Task: estimate the r2SCAN+rVV10 result for the reaction O-H* + Hf(NMe2)4 → O-Hf(NMe2)3* + HNMe2 (Hf(NMe2)4 = tetrakis(dimethylamido)hafnium) at a full inhibitor layer of ethanethiol (bound by EtSH + OH* → C2H5S* + H2O; 3.3 per nm²), less one molecule per cell, on a-HfO2 (6.7 OH/nm²) (1.19 nm² supercell) (remark: an unconfirmed saddle; one patch of a glass that a learned potential made).
Answer: H–N distance between the reacting atoms in the transition state 1.03 Å, Hf–O distance between the reacting atoms in the transition state 3.15 Å, O–H distance between the reacting atoms in the transition state 1.84 Å and Hf–N distance between the reacting atoms in the transition state 2.34 Å